Computed values

| formula | space group | system | functional | remark | top zone-centre optical mode [1/cm] |
|---|---|---|---|---|---|
| zinc-blende magnesium selenide | F-43m, #216 | (111) biaxial strain, ε = +2.4% | LDA | without LO-TO splitting | 269 |